First-principles data

Formula & Space group & Case & Theory & Density of states within about 0.4 eV of the Fermi energy [states/eV per atom] \\
\hline
MgPt$_{2}$In & P4/mmm & substitutional Ag impurity at the Pt site, on 1 of 16 sublattice sites & HSE12s & 0.283 \\
Pd$_{3}$AgCu$_{3}$AuIn$_{4}$ & P3m1 & - & AM05 & 0.325 \\